Calculated properties

amorphous HfO2 surface bearing 6.7 OH groups per nm², tetraisopropoxohafnium adsorbed on a full inhibitor layer of acetic acid (bound by AcOH + OH* → C2H3O2* + H2O; 6.7 per nm²), supercell area of 1.19 nm²
functional: r²SCAN+rVV10
remark: not checked against measurements; crowded by its periodic images; one patch of a glass that a learned potential made
ΔE_ads for the molecularly adsorbed state (negative = stable): -1.06 eV